Computed values

Within DFT-r2SCAN, the Cu interstitial (Cu(i)) in corundum (alumina) (defect charge +2, spin magnetic moment 1 μB) is found to have a distance from Cu to O (the 2 nearest O) of 1.92 Å, a stretching force constant between Cu and O (the 2 nearest O) of 9.4 eV/Å², a distance from Cu to O (the 3rd to 4th nearest O) of 2.01 Å, a stretching force constant between Cu and O (the 3rd to 4th nearest O) of 6.3 eV/Å², a distance from Cu to O (the 5th to 6th nearest O) of 2.03 Å and a stretching force constant between Cu and O (the 5th to 6th nearest O) of 5.8 eV/Å².